## amorphous InGaZnO4, In atom (neighbours O at 2.07, 2.07, 2.10, 2.12 and 2.48 Å; nearest metal In at 2.98 Å; 2.34 Å from the defect) at interstitial H (charge +1; as a hydroxyl; nearest metals In at 2.3 Å, Ga at 2.4 Å, In at 2.5 Å, Ga at 2.6 Å and Ga at 2.9 Å)
HSE06 ΔSCF on r2SCAN geometries results
remark: not checked against measurements; a learned potential made the glass; without the cell's charged background, about 0.2 eV higher per unit of positive charge
In 3d core-level binding energy shift relative to the In average in the defect-free film: 0.29 eV